We ran vdW-DF-C09 on the (10-11) facet of hcp yttrium (10.9 Å thick film) and found that its surface formation energy is 1.32 J/m^2.